Computed values

1. CdMgPt(10-10) slab [#194]: r2SCAN work function 3.64 eV
2. CGe3Y5(11-22) slab [#193]: r2SCAN+rVV10 work function 3.50 eV
3. EuInN(210) slab [#129]: r2SCAN work function 3.01 eV
4. Hf8RuTe6(001) slab [#59]: r2SCAN work function 3.64 eV
5. ReSi2 [I4/mmm], (110) surface: r2SCAN+rVV10 work function 4.72 eV; vs experiment: ReSi2 (phase not stated): work function = 3.94 eV (298 K)
6. B4Ni5Th2(001) slab [#12], no spin: r2SCAN work function 2.90 eV
7. AuHfNi(210) slab [#62], no spin: r2SCAN work function 4.34 eV
8. Bi2Se [P-3m1], (0001) surface: r2SCAN+rVV10 work function 4.53 eV
9. Sn4Zr5(10-12) slab [#193]: r2SCAN work function 3.75 eV
10. In3Ir(100) slab [#136]: RPBE work function 3.83 eV
11. Zr2IrGa8 [P4/mmm], (112) surface: r2SCAN work function 4.37 eV
12. GaSr2(001) slab [#12]: r2SCAN+rVV10 work function 2.50 eV
13. TaW7(112) slab [#123]: r2SCAN work function 4.80 eV
14. YIr3 [R-3m], (01-12) surface: r2SCAN work function 4.37 eV
15. Zr6ON [R-3], (11-23) surface: r2SCAN work function 3.71 eV
16. RuSb [Pnma], (210) surface: r2SCAN+rVV10 work function 4.82 eV
17. Al3TaZr4(210) slab [#140]: r2SCAN work function 4.03 eV
18. BMoNb(041) slab [#63]: PBEsol work function 4.90 eV
19. Y2In [Pnma], (011) surface: r2SCAN work function 3.23 eV
20. BNZr3(130) slab [#63]: r2SCAN work function 3.65 eV
21. BW2(312) slab [#140]: RPBE work function 4.42 eV
22. Ir3NiY2(01-12) slab [#166], no spin: r2SCAN work function 3.66 eV
23. LiO3Sc2(010) slab [#71]: r2SCAN+rVV10 work function 2.89 eV
24. IrLaSi(210) slab [#198]: r2SCAN work function 3.62 eV
25. NbSe3(10-1) slab [#11]: r2SCAN+rVV10 work function 4.75 eV
26. Sm2RhGe3 [P63/mmc], (10-11) surface: r2SCAN work function 3.77 eV
27. Ba2N3Re(100) slab [#64]: r2SCAN work function 1.66 eV
28. Nb2Ta4W3(109) slab [#139]: r2SCAN work function 4.78 eV
29. CaCu5-type LaNi5 [P6/mmm], (20-21) surface: r2SCAN work function 3.70 eV; vs experiment: LaNi5 (phase not stated): work function = 3.47 eV (1200 to 1450 K, thermionic, at maximum emission current, thermionic emission)
30. GeTbTi(001) slab [#139]: r2SCAN work function 2.38 eV
31. ErSi(110) slab [#62]: r2SCAN work function 3.42 eV
32. Ga2PdY(021) slab [#63]: r2SCAN+rVV10 work function 3.58 eV